DFT results

r2SCAN gives COS2Sc4 (P2/m) an elastic constant (C46) of 10.2 GPa.
r2SCAN+U gives CrLi3O8V4 (C2/m) a nearest neighbours (Cr–O) of 2.00 Å, a nearest neighbours (V–O) of 2.04 Å and a nearest neighbours (Li–O) of 2.11 Å.
r2SCAN predicts that Ca3O8V2 (R-3m) has a nearest neighbours (V–O) of 1.68 Å and a nearest neighbours (Ca–O) of 2.23 Å.
r2SCAN predicts that BiO8RbSe2 (P-3) has a mean Bader basin volume (Rb) of 28.1 Å³, a mean Bader basin volume (Bi) of 17.8 Å³, a mean Bader basin volume (Se) of 8.7 Å³ and a mean Bader basin volume (O) of 18.2 Å³.